Crystal  System  Method  Remark  Result
amorphous multicomponent oxide with In, Ga and Zn cations in a mole ratio of 5:1:3  Zn atom (bonded to 4 O; to 5 O without the defect; 2.19 Å from the defect) at an O vacancy holding one H (charge +1; as H on metal; the missing O was bonded to 3 In and 1 Zn; nearest metals In at 2.0 Å, In at 2.2 Å, Zn at 2.2 Å, In at 2.7 Å and In at 3.5 Å)  r2SCAN  such values missed their lab check; a learned potential made the glass  ⁶⁷Zn NQCC (C_Q) 27.2 MHz; ηQ 0.68
amorphous indium zinc oxide with an atomic In:Zn ratio of 1:2  Zn atom (bonded to 4 O at 1.91 to 2.02 Å) (the lower in coupling of 2 such), defect-free, quenched sample 1  LAK on r2SCAN geometries  such values missed their lab check; a learned potential made the glass; the sign means little, as η is near 1  ⁶⁷Zn NQCC (C_Q) 17.4 MHz
amorphous InGaZnO4  Zn atom (bonded to 4 O; 3.74 Å from the defect) at an O vacancy holding two H (charge +2; as one H on metal and a hydroxyl; the missing O was bonded to 2 Ga and 1 Zn; nearest metals Ga at 2.0 Å, Zn at 2.1 Å, Ga at 2.5 Å, Ga at 3.1 Å and In at 3.4 Å)  HSE06 on r2SCAN geometries  such values missed their lab check; a learned potential made the glass  ⁶⁷Zn NQCC (C_Q) -24.5 MHz
amorphous In-Ga-Zn oxide (In:Ga:Zn = 5:1:6)  Zn atom (bonded to 4 O; 3.85 Å from the defect) at an O vacancy holding one H (charge +1; as H on metal; the missing O was bonded to 1 In, 1 Ga and 1 Zn; nearest metals Ga at 1.8 Å, In at 2.0 Å, Zn at 2.8 Å, In at 3.4 Å and Zn at 3.7 Å)  HSE06 on r2SCAN geometries  such values missed their lab check; a learned potential made the glass; the sign means little, as η is near 1  ⁶⁷Zn NQCC (C_Q) 14.6 MHz
amorphous indium zinc oxide with an atomic In:Zn ratio of 1:3  Zn atom (bonded to 4 O; 3.00 Å from the defect) at an O vacancy holding one H (charge +1; as H on metal; the missing O was bonded to 2 In and 2 Zn; nearest metals Zn at 1.8 Å, In at 2.2 Å, In at 2.4 Å, Zn at 2.6 Å and Zn at 3.0 Å)  LAK on r2SCAN geometries  such values missed their lab check; a learned potential made the glass  ⁶⁷Zn NQCC (C_Q) 23.5 MHz
amorphous multicomponent oxide with In, Ga and Zn cations in a mole ratio of 1:3:6  Zn atom (bonded to 4 O; 3.62 Å from the defect) at an O vacancy holding one H (charge +1; as H on metal; the missing O was bonded to 2 Ga and 1 Zn; nearest metals Ga at 1.8 Å, Zn at 2.3 Å, Ga at 2.3 Å, Zn at 3.1 Å and Ga at 3.1 Å)  HSE06 on r2SCAN geometries  such values missed their lab check; a learned potential made the glass; the sign means little, as η is near 1  ⁶⁷Zn NQCC (C_Q) 18.9 MHz
amorphous multicomponent oxide with In, Ga and Zn cations in a mole ratio of 1:4:1  Zn atom (bonded to 4 O at 1.97 to 2.02 Å), defect-free, quenched sample 2  r2SCAN  such values missed their lab check; a learned potential made the glass  ⁶⁷Zn NQCC (C_Q) 18.6 MHz; ηQ 0.59
amorphous In-Ga-Zn oxide (In:Ga:Zn = 4:2:3)  Zn atom (bonded to 4 O at 1.92 to 2.02 Å), defect-free, quenched sample 1  r2SCAN  such values missed their lab check; a learned potential made the glass; the sign means little, as η is near 1  ⁶⁷Zn NQCC (C_Q) 5.8 MHz; ηQ 0.99